Computed values

When the band of the rock of CH3 bonded to N (the 3rd highest in wavenumber of 3 such; 2 modes per cell) at the reacting site after the step O-H* + SiMe2(NMe2)2 → O-SiMe2(NMe2)* + HNMe2 on (0001)-oriented α-Al2O3 with a hydroxylated surface (15.3 bridging OH sites/nm²) (1.4 nm² surface cell) is calculated with r2SCAN+rVV10 (remark: such values missed their lab check in r2SCAN+rVV10; the product may have lower forms), the intensity-weighted mean harmonic frequency is 1091 cm^-1 and the vibrational wavenumber in the harmonic approximation with hydrogen exchanged for deuterium is 840 cm^-1.

We ran HSE06 at r2SCAN's lattice on a boron-on-indium substitution (B_In) in ZB InP (charge 0, Td symmetry, local vibrational mode: the highest of 2, 3-fold degenerate) and found that its vibrational wavenumber in the harmonic approximation using a cell with 64 sites and a single k point is 511 cm^-1.

We ran r2SCAN+rVV10 on the band of the umbrella of CH3 bonded to Si (3 modes per cell) at the reacting site after the step SiMe3(NMe2) → SiMe3* + NMe2* on bare Si(100), with buckled dimers (p(2×2)) (1.2 nm² cell) (remark: the product may have lower forms) and found that its intensity-weighted mean harmonic frequency is 1246 cm^-1 and its vibrational wavenumber in the harmonic approximation with hydrogen exchanged for deuterium is 982 cm^-1.

When gaseous TaOF⁺ (doublet, cation of: fluorooxotantalum) is calculated with ωB97X-D3(BJ), the ω_1 (harmonic, 3 modes in ascending order) is 275 cm^-1, the ω_2 (harmonic, 3 modes in ascending order) is 766 cm^-1 and the ω_3 (harmonic, 3 modes in ascending order) is 1119 cm^-1.